First-principles data

1. Mg2CdGeO4 (Cm): DFT-LDA (remark: doubtful: the gap is so narrow that the bands may be inverted) electron effective mass 0.43 m₀
2. Ni2TiO4 (Fd-3m): DFT (PBEsol) electron effective mass 2.56 m₀